Simulation summary

Within DFT (r2SCAN), Eu2Mo3O10(SeO3)2·H2O (P21/m) is found to have a DOS at the Fermi level of 0.15 per eV per atom.
Co₂Ta₄Se₁₃ (C2/m) was studied in r2SCAN+rVV10, where its DOS at the Fermi level equals 0.084 per eV per atom.
ScTiGa₂ (P4/mmm) was studied in DFT (r2SCAN), where its DOS at the Fermi level equals 0.66 per eV per atom.
Within DFT (r2SCAN), VFeRhGa (F-43m) is found to have a DOS at the Fermi level of 0.37 per eV per atom.
WRh3Ir2 (Pmmn) was studied in DFT (r2SCAN), where its DOS at the Fermi level equals 0.94 per eV per atom.
CeMnSi₂ (Cmcm) was studied in DFT (r2SCAN), where its DOS at the Fermi level equals 0.70 per eV per atom.
Zr3NbZn4 (P4/mmm) was studied in DFT (r2SCAN), where its DOS at the Fermi level equals 0.31 per eV per atom.
Mn₃Te₂Se₂ (C2/m) was studied in DFT (r2SCAN), where its DOS at the Fermi level equals 0.43 per eV per atom.
Mg14MnBi (Amm2) was studied in DFT (r2SCAN), where its DOS at the Fermi level equals 0.37 per eV per atom.
Within DFT (r2SCAN), Pd₇Au₃In (P1) is found to have a DOS at the Fermi level of 0.42 per eV per atom.
Within r2SCAN+rVV10, Pd5RhTe12 (C2/m) is found to have a DOS at the Fermi level of 0.39 per eV per atom.
Within r2SCAN+U, FeP₂O₇ (P2₁/c) is found to have a DOS at the Fermi level of 0.31 per eV per atom.